Computed values

CaAuF5 in P-1, -0.5% biaxial strain in the (001) plane by HSE06 → calculated band gap 4.56 eV
HfSeS in P3m1 by rev-vdW-DF2 → calculated band gap 0.76 eV
CdZn$_{4}$S$_{2}$Te$_{3}$ in R3m by HSE06 → calculated band gap 1.34 eV
BiTeH in P-1 by LDA → calculated band gap 0.00 eV
Na$_{2}$InI$_{3}$ in Immm by PBEsol0 → calculated band gap 3.53 eV
RbTlI$_{2}$ in R3m by r2SCAN+SOC → calculated band gap 2.98 eV
VAu$_{4}$ in Fmmm by HSE06 → calculated band gap 0.00 eV
KAlO$_{2}$ in I$\bar{4}$2d by r2SCAN+D3(BJ) → calculated band gap 4.95 eV
Sc2ZrAlC in P4/mmm by HSE12s → calculated band gap 0.00 eV
BaPtAl3 in I4mm, on the lattice of BaPtSi3 by r2SCAN+SOC → calculated band gap 0.00 eV
FrOsF$_{6}$ in R$\bar{3}$m, (10$\bar{1}$0)-plane biaxial strain: -1% by r2SCANh → calculated band gap 3.31 eV
NbPd$_{2}$Al in P4/mmm by AM05 → calculated band gap 0.00 eV
Sr$_{2}$SeF$_{2}$ in I4/mmm by vdW-DF-cx → calculated band gap 3.22 eV
In2GaN3 in P-3m1, +1% biaxial strain in the (0001) plane by GGA-PBEsol → calculated band gap 0.30 eV
Mg$_{2}$CuAlSe$_{4}$ in I$\bar{4}$2m, (100)-plane biaxial strain: +1.5% by HSE06 → calculated band gap 2.68 eV
Rb$_{2}$TlInTe$_{2}$ in Pm by GGA-PBEsol → calculated band gap 1.06 eV
NaRuF6 in P312 by DD-RSH-CAM → calculated band gap 8.61 eV
InSiS3 in P-31m, -0.5% biaxial strain in the (0001) plane by HSE06+D3 → calculated band gap 2.41 eV
Na2CuAs in Cmcm, +2% uniaxial strain along [001], other dimensions held by r2SCANh → calculated band gap 1.34 eV
ordered Sn$_{0.125}$Si$_{0.875}$ in P$\bar{4}$m2, (001)-plane biaxial strain: +0.5% by r²SCAN → calculated band gap 0.43 eV
2H-SnS$_{2}$, applied [11$\bar{2}$0]–[1$\bar{1}$00] shear of +3% by rev-vdW-DF2 → calculated band gap 1.00 eV; vs observed: unstrained SnS2 (berndtite, P-3m1): band gap 2.1 eV
ordered Hf$_{1.5}$Zr$_{0.5}$Sb in C2/m by optB88-vdW → calculated band gap 0.00 eV
LiNbOsPb in F$\bar{4}$3m, cell parameters taken from LiNbOsSn by r²SCAN → calculated band gap 0.61 eV
Nb4Ni4SiGe3 in I4mm, +1.5% uniaxial strain along [110], other dimensions held by GGA-PBEsol → calculated band gap 0.00 eV
ZrGaAl$_{2}$ in I4/mmm, external pressure of 5 GPa by WC → calculated band gap 0.00 eV
Ba$_{2}$ZrPbO$_{6}$ in Fm$\bar{3}$m, uniaxial strain ∥ [111]: +1%, transverse dimensions constant by r²SCAN → calculated band gap 2.67 eV
Ir$_{3}$Si$_{2}$Al in P4/mmm by HSE06 → calculated band gap 0.00 eV
MgPbSn$_{2}$S$_{3}$Se in Pm by MN15 (remark: doubtful) → calculated band gap 1.49 eV
ordered Mg$_{0.5}$Hg$_{0.5}$Se in P$\bar{4}$m2 by RS-DDH → calculated band gap 1.37 eV
LaY$_{2}$Cd in P4/mmm, cell parameters taken from LaY$_{2}$In by rev-vdW-DF2 → calculated band gap 0.00 eV
TiCrRu2Ir4 in P4/mmm by HSE06 → calculated band gap 0.00 eV
MgBeC$_{4}$ in Cmmm by DD-r2SCANH → calculated band gap 3.94 eV